Calculated properties

1. Sc4Au6CuAg (I4mm): optB88-vdW (remark: doubtful: it includes the strain energy of another functional's geometry) enthalpy of mixing ΔH_mix from the P4mm end members Sc2Au3Ag and Sc2Au3Cu 4.912 meV/atom